Simulation summary

When an isolated neutral Ne–S atom pair (head-on impact, CM-frame energies, lowest electronic state obtained) is calculated with scalar-relativistic PBE0 (remark: not checked against measurements), the r_min(E = 1 eV) is 2.054 Å, the r_min(E = 3 eV) is 1.668 Å, the r_min(E = 10 eV) is 1.271 Å, the r_min(E = 30 eV) is 1.015 Å, the r_min(E = 100 eV) is 0.774 Å and the r_min(E = 300 eV) is 0.576 Å. When an isolated neutral Ne–Ge atom pair (head-on impact, CM-frame energies, lowest electronic state obtained) is calculated with scalar-relativistic Hartree-Fock (remark: not checked against measurements), the r_min(E = 1000 eV) is 0.4299 Å and the r_min(E = 3000 eV) is 0.282 Å. When an isolated pair of neutral Nb and Re atoms (lowest electronic state found, head-on collision, by centre-of-mass energy) is calculated with scalar-relativistic PBE0 (remark: not checked against measurements; lacks spin-orbit coupling, which matters here), the r_min(E = 1 eV) is 1.651 Å, the r_min(E = 3 eV) is 1.606 Å, the r_min(E = 10 eV) is 1.505 Å, the r_min(E = 30 eV) is 1.358 Å and the r_min(E = 100 eV) is 1.148 Å. We ran scalar-relativistic MP2 on an isolated neutral Ti–Sb atom pair (head-on impact, CM-frame energies, lowest electronic state obtained) (remark: not checked against measurements; less sure, as one determinant describes the pair poorly) and found that its r_min(E = 1 eV) is 2.051 Å, its r_min(E = 3 eV) is 1.903 Å, its r_min(E = 10 eV) is 1.673 Å, its r_min(E = 30 eV) is 1.423 Å and its r_min(E = 3000 eV) is 0.423 Å.